{"compound": "orthorhombic Sr2Li2AsP", "space_group": "Pmc2_1, #26", "method": "mTASK", "CBM effective mass [m0]": 0.53}
{"compound": "(11-20) trigonal Al2InPSb2 surface", "space_group": "P3m1, #156", "system": "6.4 Å film", "method": "PBEsol", "VBM depth below vacuum [eV]": 5.03}